DFT results

| formula | system | theory | mean cobalt–phosphoryl oxygen bond length [Å] | mean cobalt–oxygen distance for inner-sphere water ligands [Å] | hydrogen-bond number NHB (donor: solute, acceptor: outer waters) | number of hydrogen bonds accepted from outer-sphere water molecules |
|---|---|---|---|---|---|---|
| [Co(H₂PO₄)₃(H₂O)₃]- in aqueous media | octahedral, quartet, ligand bound by 3 phosphoryl O, protonated at phosphoryl O ×6; ligand, in any protonation state: phosphate | B3LYP-D4/C-PCM with 12 explicit outer waters | 2.126 | 2.141 | 6 | 9 |